CsCl-type AlTb by r2SCAN with the coupling to phonons -> γ (r2SCAN) 1.79 mJ/(mol K²)
As$_{3}$Se$_{4}$ in C2/m by r2SCAN+rVV10 -> volume per atom 23.1 Å^3/atom
sodium gold arsenide Na$_{2}$AuAs in Cmcm by r2SCAN+rVV10 -> bulk elastic modulus 36 GPa
calcium yttrium aluminum germanide CaYAlGe$_{2}$ in Pnma by DFT-PBEsol -> volume per atom 21.0 Å^3/atom
rubidium hafnium oxide Rb$_{2}$HfO$_{3}$ in Cmcm by HSE06+D3 -> theoretical band gap E$_{g}$ 5.25 eV
silver cobalt platinum oxide AgCoPtO$_{4}$ in Imma, (0 0 1) facet, treated as non-magnetic by DFT (r2SCAN) (remark: may be polar) -> surface formation energy 1.37 J/m²
palladium oxide PdO$_{2}$ in P4$_{2}$/mnm by DFT (r2SCAN) -> volume per atom 10.7 Å^3/atom
silver cadmium tin telluride Ag$_{2}$CdSnTe$_{4}$ in I$\bar{4}$, temperature: 300 by DFT (r2SCAN) -> largest principal value of the r2SCAN BTE lattice thermal conductivity tensor at 300 K 1.49 W/m-K, isotopically pure average lattice thermal conductivity at 300 K (r2SCAN, BTE) 1.44 W/m-K, 4ph scattering rate Γ$_{4ph}$ normalised by the total rate for heat-carrying modes at 300 K (BTE with r2SCAN force constants) 28.8 %, phonon MFP at 50% of cumulative κ$_{L}$ at 300 K from the Boltzmann transport equation with r2SCAN 104.9 nm, lattice contribution to the thermal conductivity along a at 300 K (Boltzmann transport, r2SCAN functional) 1.42 W/m-K, BTE-calculated b-direction phonon thermal conductivity κ$_{ph}$ at 300 K in r2SCAN 1.42 W/m-K
YCoC in P42/mmc by DFT (r2SCAN) -> shear modulus μ 66 GPa, E-modulus 170 GPa
Zr$_{2}$Hf$_{2}$LaSr$_{2}$TlO$_{12}$ in P1 by DFT (r2SCAN) -> mass per unit volume 7.45 g/cm3, decomposition energy ΔE$_{d}$ (compound minus competing phases) 37 meV atom⁻¹, cohesive energy (E$_{coh}$) 6.84 eV/atom
ScRu2Si2 in I4/mmm by DFT (r2SCAN) -> volume per atom 15.7 Å^3/atom
Ca$_{6}$N$_{3}$IBr$_{2}$ in P$\bar{3}$m1 by DFT (r2SCAN) -> ΔE$_{f}$ -1.55 eV/atom
CaLuCuZn3As4 in P3m1, temperature: 300 by DFT (r2SCAN) -> c-axis phonon thermal conductivity κ$_{ph}$ at T = 300 K (Boltzmann transport equation, r²SCAN meta-GGA) 1.39 W/m-K
platinum aluminum oxide Pt$_{5}$Al$_{2}$O$_{4}$ in R$\bar{3}$m, (0001) facet by DFT (r2SCAN) -> work function φ 4.64 eV
iron titanium oxide Fe$_{2}$TiO$_{5}$ in C2/c by r2SCAN+U, with HSE06's ε∞ -> static dielectric constant 47.6
zinc chloride ZnCl$_{2}$ in Pna2$_{1}$ by HSE06+D3 -> frequency of the highest optical mode at Γ calculated with the HSE06 hybrid functional, neglecting LO–TO splitting 316 cm-1, absolute Raman efficiency of the dominant line above 50 cm⁻¹ at the HSE06 level 121.9 10⁻⁹ per cm and steradian, HSE06 area fraction of the strongest peak in the Raman spectrum 47 %, sum of HSE06 scattering efficiencies of all Raman peaks above 50 cm⁻¹ excluding longitudinal optical phonons 257.7 10⁻⁹ per cm and steradian, position of the strongest Raman peak (HSE06) 230 cm-1
Tl11Nb3O12(TeO3) in R3 by hybrid DFT (HSE06) -> volume per atom 24.4 Å^3/atom
Zr-Tc-Zn compound ZrTc$_{2}$Zn in Fm$\bar{3}$m, (1 0 0) facet by r2SCAN+rVV10 -> work function φ 4.13 eV
Ti$_{2}$NaSbO$_{6}$ in R3 by r2SCAN with the gap of HSE06, with independent particles -> thin-film extinction coefficient (k) at λ = 193 nm 1.59, film refractive index at 193 nm 2.29
zirconium cobalt tin telluride Zr$_{2}$Co$_{2}$SnTe in P$\bar{4}$m2, temperature: 300 by Boltzmann equation in PET-MAD, on a structure that the potential relaxed and DFT didn't -> directionally averaged lattice contribution to the thermal conductivity at 300 K (MLFF + BTE) 15.90 W/m-K, lattice thermal conductivity along the most conductive direction at 300 K from the Boltzmann transport equation with a machine-learned potential 16.08 W/m-K, Boltzmann-transport lattice thermal conductivity κ$_{l}$ along the poorest-conducting direction at 300 K from a machine-learned force field 15.81 W/m-K, max-to-min anisotropy ratio of the phonon thermal conductivity at 300 K from BTE calculations with a machine-learned force field 1.02, isotropic average of κ$_{l}$ at 300 K in the absence of isotopic disorder (MLFF-based Boltzmann transport calculation) 16.78 W/m-K, mean frequency-normalised phonon linewidth at 300 K from MLIP-based Boltzmann transport 0.62 %
yttrium oxide Y$_{2}$O$_{3}$ in R$\bar{3}$c by hybrid DFT (HSE06) -> theoretical band gap E$_{g}$ 6.10 eV; vs expt.: Y2O3 (Ia-3): band gap = 5.5 eV
manganese bismuth telluride Mn$_{2}$BiTe in P4/nmm, double counting: fixed, bands: r2scan, kelvin: 600, wavelength: 5000 by r2SCAN+DMFT at 600 K with no U on the anions and a fixed double counting, paramagnetic, from the conductivity under 0.5 eV -> DMFT plasma energy from the partial conductivity sum rule with a cutoff of 0.5 eV 2.35 eV
SrS2O6 in R-3m, (13-41) surface by DFT (r2SCAN) (remark: perhaps lowered by a distortion) -> surface formation energy 0.16 J/m²
TiW in Cmmm by DFT (r2SCAN) -> ΔE$_{f}$ 0.01 eV/atom
Sc6O5 in C2/m by DFT-PBEsol -> magnetic moment 0.00 μB per atom
Cs2CdSn in P42/m by r2SCAN+rVV10 -> theoretical band gap E$_{g}$ 0.87 eV
Ti$_{6}$Si$_{2}$B in P$\bar{6}$2m by DFT (r2SCAN) -> shear modulus μ 112 GPa, E-modulus 271 GPa
Cs4Tl2Ti2O7 in P21/c, temperature: 300 by Boltzmann equation in PET-MAD, on a structure that the potential relaxed and DFT didn't -> proportion of lattice thermal conductivity due to interband phonon tunnelling at 300 K (Boltzmann transport, machine-learned interatomic potential) 48.64 %, relative contribution of four-phonon processes to the scattering of heat-carrying modes at 300 K, from the Boltzmann transport equation with a machine-learned potential 13.0 %, phonon mean free path at which the normalized cumulative κ$_{L}$ reaches 0.5 (BTE with an MLFF, T = 300 K) 3.0 nm, 300 K lattice thermal conductivity (LTC) along a from the Peierls–Boltzmann equation using a machine-learned potential 0.40 W/m-K, κ$_{L}$ along b at 300 K (BTE, MLIP) 0.48 W/m-K, κ$_{L}$ along c at 300 K (MLIP-BTE) 0.42 W/m-K
AgAuZn2 in Fm-3m by phonons alone in r2SCAN, at 300 K -> electron MFP at 300 K from r²SCAN 13.8 nm
titanium indium nitride Ti$_{3}$InN in Cmcm by DFT (r2SCAN) -> magnetic moment 0.00 μB per atom
calcium rhodium phosphide CaRh$_{2}$P$_{2}$ in I4/mmm, (1 0 5) facet by DFT (r2SCAN) -> surface formation energy 0.93 J/m²
LaNiH4 in Cmcm by Meep, on r2SCAN -> 248 nm extinction ratio as a wire-grid polarizer 19.8 dB, transmittance of the wire-grid polariser at a wavelength of 248 nm 51 %